We ran rigid-ion Morse (force field) on Mg$_{4}$SiGeO$_{8}$ (space group F-43m) and found that its bulk elastic modulus is 174 GPa.
We ran PBEsol on Li$_{2}$MgZrSeS$_{3}$ (space group Pm) and found that its bulk elastic modulus is 54 GPa.
We ran HSE06 on zinc-blende AlN and found that its bulk elastic modulus is 212 GPa. Measurements on AlN (wurtzite, P63mc) find a bulk modulus of 210 GPa (300 K, adiabatic, derived from single-crystal stiffnesses).
We ran r2SCAN+D3(BJ) on CaHfBr$_{6}$ (space group Pmma) and found that its bulk elastic modulus is 25 GPa.